First-principles data

Formula, Space group, System, Functional, Remark, Result, observed
PdSbAs, P213, -, DFT (r2SCAN), -, shear modulus G 47 GPa; Young's modulus 123 GPa, -
La4O4SeS2, Amm2, -, hybrid DFT (HSE06), -, theoretical band-gap energy 3.2 eV, -
InGa2AlO6, Cm, -, DFT (r2SCAN), -, incompressibility 168 GPa, -
CaNiIn4, Cmcm, -, DFT (r2SCAN), -, shear modulus G 33 GPa; Young's modulus 84 GPa, -
Ti2MoZn, P4/mmm, -, r2SCAN+rVV10, -, shear modulus G 39 GPa; Young's modulus 108 GPa, -
V2GaC, P6_3/mmc, -, DFT (r2SCAN), -, "√⟨v_F²⟩ 3.49 10⁵ m/s; plasma frequency along the a axis 4.48 eV; b-axis plasma frequency 4.48 eV; ω_p,c 2.84 eV", -
NbBr2Cl2, Immm, "temperature: 300, mass of: Br, mass: 35.5", "Boltzmann equation in r2SCAN+rVV10, with Br's mass set to 35.5", -, "orientation-averaged phonon thermal conductivity at room temperature from the Boltzmann transport equation using r²SCAN and a modified mass for one element 2.13 W/(m·K); largest principal value of the r2SCAN BTE lattice thermal conductivity tensor at room temperature with the mass of one element artificially altered 5.01 W/(m·K); minimum over directions of the lattice thermal conductivity κ_l at room temperature from r2SCAN Boltzmann transport with mass substitution on one element 0.60 W/(m·K); ratio of κ_ph along the most conductive direction to that along the least conductive at room temperature with one element assigned a different mass (Boltzmann transport, r²SCAN meta-GGA) 8.39; r2SCAN BTE isotope-pure κ_ph at room temperature, averaged over directions, with one element assigned a different mass 2.16 W/(m·K); mean fractional linewidth ⟨Γ/ω⟩ at room temperature from the phonon BTE (r2SCAN, one element assigned a different mass) 2.41 %", -
Ti2TaSn, Cmcm, -, DFT (r2SCAN), -, ΔH_f -0.3 eV atom⁻¹, -
ZnInGaO4, R3m, -, "HSE06 with spin-orbit coupling where it matters, over all directions", -, average electron effective mass 0.25 m₀, ZnInGaO4 (amorphous): electron mass = 0.34 m_e
Sr2Au3Ga, Cm, ISPIN = 1, DFT (r2SCAN), -, ΔH_f -0.8 eV atom⁻¹, -
Fe2CuGe2, Pnma, -, DFT (r2SCAN), -, theoretical density 7.80 g/cc; decomposition energy ΔE_d (compound minus competing phases) 114 meV atom⁻¹; E_coh 4.12 eV atom⁻¹; DOS at E_F 0.37 per eV per atom, -
chalcopyrite MgSnP2, -, -, "AMSET without the carriers' screening of phonons (r2SCAN's bands fitted to HSE06's, with spin-orbit coupling)", -, "n-type carrier mobility at 900 K computed with AMSET 40 cm²/(V s); AMSET-calculated power factor (PF) at 900 K, maximised over electron concentration 41.9 μW/(cm K²); AMSET-predicted Seebeck coefficient α at 900 K for 10¹⁹ cm⁻³ electron doping -452 μV K⁻¹; peak n-type ZT at 900 K with an assumed lattice thermal conductivity 1.56; AMSET electron mobility along the second-best axis at 900 K 40 cm²/(V s); 1/τ_POP (electrons, pure crystal, 900 K) 86.9 per ps", -
Cu2GaAlSe4, I-4, -, phonons at Γ and the response to a field (r2SCAN+rVV10), -, ε_static as supplied to AMSET 10.1; ħω_po 34 meV, -
ScGe3Te6, P2_1/m, -, r2SCAN+rVV10, -, theoretical density 5.85 g/cc; decomposition energy ΔE_d (compound minus competing phases) 87 meV atom⁻¹; E_coh 3.46 eV atom⁻¹; DOS at E_F 0.16 per eV per atom, -
RbY(SeO3)2, Pnma, -, DFT (r2SCAN), -, "largest eigenvalue of κ_lat (r2SCAN, phonon BTE, T = 300 K) 1.78 W/(m·K)", -
Li2CuSb, F-43m, -, perturbation theory (r2SCAN), -, ε_∞ (AMSET input) 14.6, -
monoclinic BaIrO3(201) surface, C2/m, -, DFT (r2SCAN), -, specific surface energy 0.9 J/m2, -
Dy2CO, R-3m, -, hybrid DFT (HSE06), 4f levels left out, theoretical band-gap energy 0.2 eV, -
Co4Pt5, I4/mmm, -, "phonons alone in PBEsol, with the spins held in order, at 300 K", -, phonon-limited electron mean free path at room temperature 23.9 nm; phonon contribution to the electrical resistivity at room temperature 6.77 μΩ cm, -
HgSn2As2(0001) surface, R-3m, -, r2SCAN+rVV10, -, specific surface energy 0.3 J/m2, -
high-temperature BaGeO3, -, -, Boltzmann equation in r2SCAN, -, "ratio of coherence conductivity κ_c to total lattice thermal conductivity κ_L at room temperature (BTE with the r2SCAN functional) 17.86 %; κ_L anisotropy (max/min) at room temperature from the r²SCAN phonon BTE 1.82; smallest principal value of the lattice thermal conductivity tensor at room temperature from the Boltzmann transport equation with r²SCAN 1.07 W/(m·K); average phonon linewidth-to-frequency ratio at room temperature from the Boltzmann transport equation with r2SCAN 4.26 %; Tr(κ_L)/3 (r2SCAN, T = 300 K) 1.48 W/(m·K)", -
double perovskite Ca2MgWO6, -, -, hybrid DFT (HSE06), -, theoretical E_g^dir 5.05 eV; bandgap calculated with spin–orbit coupling (SOC) 4.88 eV; theoretical density 5.52 g/cc; decomposition energy ΔE_d (compound minus competing phases) -7 meV atom⁻¹, -
Ag2BeSnTe4, I-4, "wavelength: 850, thickness: 800, diameter: 10, bias: 2.8, gap: HSE06, bands: hse06, electron mobility: 1100", "HSE06, with r2SCAN's spin-orbit correction", with an input set by hand, theoretical photodiode E_g 0.93 eV, -
MgAuSb(100) surface, F-43m, -, DFT (r2SCAN), -, work function Φ 4.2 eV, -
Y2HfO5, Cmcm, "temperature: 300, mass of: Hf, mass: 88.9", "Boltzmann equation in the hybrid HSE06, with Hf's mass set to 88.9", -, "κ_C/(κ_P + κ_C) at room temperature (phonon BTE, HSE06, mass substitution on one element) 3.41 %; relative contribution of four-phonon processes to the scattering of heat-carrying modes at room temperature, from the HSE06 Boltzmann transport equation with the atomic mass of one element modified 5.4 %; phonon mean free path at 50% cumulative lattice thermal conductivity at room temperature (BTE, HSE06, one element's mass changed) 63.6 nm; a-axis phonon thermal conductivity κ_ph at room temperature from HSE06 Boltzmann transport with one element's mass artificially changed 12.89 W/(m·K); lattice thermal conductivity along the b axis at room temperature from the Boltzmann transport equation in HSE06 with the atomic mass of one element changed 9.67 W/(m·K); lattice thermal conductivity along the c axis at room temperature (BTE, HSE06) with the atomic mass of one element altered 15.13 W/(m·K)", -
Ni5Zn2Ge, I4/mmm, -, "phonons alone in r2SCAN, at 300 K", -, "r2SCAN electron mean free path at room temperature, including any spin-orbit correction 7.8 nm; intrinsic (phonon-limited) resistivity ρ_e-ph at room temperature (r²SCAN plus SOC correction, if any) 13.39 μΩ cm", -
In2GeS4, C2/m, -, DFT (r2SCAN), -, ε_elec from r2SCAN 10.15, -
ThCo2Ni3, Cmmm, -, "Meep, on r2SCAN", -, wire-grid PER at 248 nm 27.7 dB; wire-grid polarizer transmittance at 248 nm 48 %, -
BaAlGeF, P4/nmm, -, DFT (r2SCAN), -, ΔH_f -1.9 eV atom⁻¹, -
MgCoZn, Imma, (010) surface, DFT (r2SCAN), -, specific surface energy 1.6 J/m2, -
Sr2Mn(OH)6, P2_1/c, -, r2SCAN+U, -, incompressibility 55 GPa, -
Ag2O3, Fdd2, -, hybrid DFT (HSE06), -, theoretical E_g^dir 1.96 eV, -